{"compound": "alpha-cristobalite germanium dioxide (001)", "system": "12.6 Å thick layer", "method": "r2SCAN", "mean NN distance [Å]": 1.726, "slab thickness d between the centres of the outermost atoms [Å]": 11.78, "shortest interatomic contact [Å]": 1.628}